First-principles data

PET-OMat-S (machine-learned potential) run on NaBeAs (P63/mmc), substitutional Pb on the Na site, substitution level 1/8 finished: energy of substitution = 1.4 eV
r2SCAN+SOC run on TaNb2MoGe8 (Pm), substitutional Al on the Ge site (site 1 of 8), substitution level 1/16 (remark: doubtful: it includes the strain energy of another functional's geometry) finished: energy of substitution = 0.6 eV
PBEsol run on ZrNi2Si2 (I4/mmm), substitutional Co on the Ni site, substitution level 1/10 finished: energy of substitution = 0.2 eV
HSE06+D3(BJ) run on ordered HfSe1.8Te0.2 (P3m1), substitutional Br on the Se site (site 1 of 9), substitution level 1/27 (remark: doubtful: it includes the strain energy of another functional's geometry) finished: energy of substitution = 0.1 eV
HSE06 run on cubic BaFeO3, substitutional Co on the Fe site, substitution level 1/7 (remark: doubtful: it includes the strain energy of another functional's geometry) finished: energy of substitution = 1.5 eV
HSE06 run on Ta4FeP (P4/mcc), substitutional Pt on the Fe site, substitution level 1/4 finished: energy of substitution = -2.2 eV
rVV10 run on Sc2GeSe4 (R3m), S substituting for Se (site 1 of 4), 1 in 16 finished: energy of substitution = -0.2 eV
optB86b-vdW run on copper indium ditelluride (CuInTe2) (I-42d), substitutional Pb on the In site, substitution level 1/8 (remark: doubtful: it includes the strain energy of another functional's geometry) finished: energy of substitution = 0.7 eV